Simulation summary

| formula | case | functional | remark | result | expt. |
|---|---|---|---|---|---|
| interface between Ru(0001) and ζ-Fe2N-structured W2C(111) | - | r2SCAN+rVV10 | - | interlayer distance at the interface 1.60 Å | - |
| Ag3Sn on 6H-SiC(000-1) | - | r²SCAN | - | interface energy E_int 1.93 J m-2 | - |
| bilayer with GaS on top of TiNBr | - | HSE06 with r2SCAN's spin-orbit shift | - | calculated band gap of the bottom layer 1.597 eV; calculated band gap of the top layer 3.297 eV | - |
| Ru–a-HfO2 interface | - | r²SCAN | a learned potential made the glass; this method failed a lab check: effective work function on HfO₂ | effective workfunction Φ_eff 4.468 eV | - |
| tetragonal ZrO2(001) covered by MgO(100) | - | r2SCAN+rVV10 with HSE06 band edges | - | VBM of the film relative to the substrate 2.06 eV; CBM of the film relative to the substrate 3.06 eV | - |
| FeP2(001) on top of LaInO3(110) | - | r2SCAN+rVV10 | - | ideal work of separation (W_sep) 1.99 J m-2; minimum interfacial distance 1.65 Å; interface dipole (ID) 0.92 eV | - |
| AlInP2(112) [zincblende (110)] covered by GaAs(110), fit 2 | - | r2SCAN+rVV10 with dielectric-dependent hybrid r2SCAN band edges | not checked against measurements | VBM of the film relative to the substrate 0.71 eV; CBM of the film relative to the substrate -0.31 eV | the interface of GaAs with In0.5Al0.5P: valence band offset = 0.62 eV (GaAs's edge is the higher), conduction band offset = 0.31 eV (In0.5Al0.5P's edge is the higher) |
| PtSn2(111) on top of ScAl3(110) | - | r2SCAN+rVV10 | - | ideal work of separation (W_sep) 1.95 J m-2; minimum interfacial distance 2.58 Å; work function of the film minus that of the substrate 0.75 eV | - |
| Ti_Pt substitutional defect at the interface between PtSi(001) and Si(001) | 0.84×10¹⁴ cm⁻² | HSE | an idealized interface; the same calculation in r2SCAN failed its lab check | electron Schottky barrier height 0.88 eV; φB,p 0.27 eV | - |
| Ta in Ag | - | r²SCAN | - | d(SFE)/dc 0.655 mJ/m² per at.%; pure-metal stacking-fault energy 18.212 mJ/m²; volume misfit of the solute atom 0.152 Å³ | - |
| PdCoO2(0001) on top of BaMg2Bi2(0001) | - | r2SCAN+rVV10 | this method failed a lab check: work of separation | ideal work of separation (W_sep) 2.83 J m-2 | - |
| 4H-SiC channel with an a-P0.7Hf0.3O2.35 dielectric | - | dielectric-dependent PBE0 | a learned potential made the glass | calculated Eg,ins 8.908 eV | - |
| Pb–diamond(111) interface | - | r2SCAN with HSE06 band edges | this method failed its lab check | Schottky barrier to the conduction band 4.13 eV; Schottky barrier to the valence band 1.17 eV | Pb on C (diamond): Schottky barrier for holes = 0.8 eV ((001) face, hydrogen-terminated surface, I-V) |
| hexagonal NbN(10-10) on top of PbS(100) | - | r2SCAN+rVV10 | this method failed a lab check: work of separation | ideal work of separation (W_sep) 0.76 J m-2 | - |
| GaAs0.4375P0.375Sb0.1875/Ge heterojunction on a (110) GaAs substrate | - | HSE06 + SOC | this method failed a lab check: barrier for electrons | CBM of the second layer relative to the first layer -0.211 eV | - |
| Ccce AuSn4(010) on P-6m2 NbN(10-10) | - | r2SCAN+rVV10 | - | ideal work of separation (W_sep) 1.05 J m-2; minimum interfacial distance 2.26 Å; work function of the film minus that of the substrate -1.22 eV | - |
| YB12–F-terminated diamond(110) interface | - | r²SCAN | - | interface energy E_int -2.63 J m-2 | - |
| Fe(110) on top of Ge2Sb2Te5(0001) | - | r2SCAN+rVV10 | - | minimum interfacial distance 2.51 Å; interface dipole (ID) 0.79 eV | - |
| SrNb4O6(001)/HoNiSb(100) | - | r2SCAN+rVV10 with HSE06 band edges | this method failed a lab check: a barrier's change between two metals on one substrate; 4f levels left out | Schottky barrier to the conduction band 0.15 eV; Schottky barrier to the valence band 0.27 eV | - |
| ZrOs2–diamond(111) interface | - | r2SCAN with HSE06 band edges | this method failed its lab check | Schottky barrier to the conduction band 4.08 eV; Schottky barrier to the valence band 1.21 eV | - |
| F-43m CuBr(110) on Fm-3m CaF2(110) | - | r2SCAN+rVV10 with HSE06 band edges | - | VBM of the film relative to the substrate 4.60 eV; CBM of the film relative to the substrate -2.71 eV | - |
| HfSi(210)/HfS3(001) | - | r2SCAN+rVV10 with HSE06 band edges | this method failed a lab check: a barrier's change between two metals on one substrate | Schottky barrier to the conduction band 0.18 eV; Schottky barrier to the valence band 1.76 eV | - |
| CoSi2–Si(100) interface, with Er segregation | - | r2SCAN with HSE06 band edges | this method failed its lab check; 4f levels left out | Schottky barrier to the conduction band 0.33 eV; Schottky barrier to the valence band 0.79 eV | - |
| crystalline W3ZrC4–a-HfO2 interface, with 2 interfacial O atoms per nm² | - | r2SCAN with HSE06 band edges | a learned potential made the glass; doubtful | Schottky barrier to the valence band 3.022 eV | - |
| Pm-3m CsAu(110) on P-43n Ag3PO4(110) | - | r2SCAN+rVV10 | - | ideal work of separation (W_sep) 1.20 J m-2; minimum interfacial distance 2.65 Å; interface dipole (ID) -1.54 eV | - |
| HfN(100) on top of BiOF(001) | - | r2SCAN+rVV10 | this method failed a lab check: work of separation | ideal work of separation (W_sep) 1.51 J m-2 | - |
| C2/c Y2SiO5(20-1) on Im-3m Ta(110) | - | r2SCAN+rVV10 | this method missed its lab check | film ε∞,zz (z along the surface normal) 3.35 | - |
| Zn0.8125Mg0.1875S0.3125Se0.6875/In0.3125Ga0.6875P0.9375Sb0.0625 on Ge(110) | - | HSE06 + SOC | - | VBM of the first layer relative to the second layer -0.932 eV; calculated band gap of the first layer 2.642 eV; calculated band gap of the second layer 1.738 eV | - |
| LiTl(110) on top of B(01-12) | - | r2SCAN+rVV10 | - | minimum interfacial distance 2.32 Å; interface dipole (ID) -1.13 eV | - |
| crystalline Cd–a-ZrO2 interface | - | r²SCAN | a learned potential made the glass; this method failed its lab check | effective workfunction Φ_eff 3.867 eV | - |
| interface between Ti(0001) and rutile-structured RuO2(100) | - | r2SCAN+rVV10 | - | interlayer distance at the interface 0.79 Å | - |
| bilayer with W0.5Mo0.5Se2 on top of WTeS | - | r2SCAN+rVV10 | - | binding energy Eb 17.59 meV Å⁻²; van der Waals gap 3.433 Å; interfacial dipole shift -0.041 eV | - |